Computed values

We ran r2SCAN meta-GGA on a Cd_Al center (6-fold site) in sillimanite (Al2SiO5) (Pnma, No. 62) (1 in 8) and found that its net spin moment of the cell is 1 μB and its largest spin moment on one atom is 0.206 μB.
We ran PBE+D3(BJ) on Zn substituting for In (next to 1 In and 3 Se) in In2Ga2S3Se (P3m1) (under +1.5% of biaxial strain in the (0001) plane, 1 in 8) (remark: doubtful: the moment doesn't fit the electron count, so bands are partly filled on this k-mesh) and found that its net spin moment of the cell is 0.555 μB and its largest spin moment on one atom is 0.028 μB.
When a V_Cd^0 center (next to 4 Te) in Cd3SeTe2 (I-4m2, No. 119) (30-atom cell) is calculated with GGA-PBEsol (remark: doubtful: the moment doesn't fit the electron count, so bands are partly filled on this k-mesh), the net spin moment of the cell is 0.738 μB and the largest spin moment on one atom is 0.047 μB.
When Au substituting for Hg in MgHgIn4S8 (F-43m) (1 in 4) is calculated with GGA-PBEsol, the net spin moment of the cell is 0.993 μB and the largest spin moment on one atom is 0.160 μB.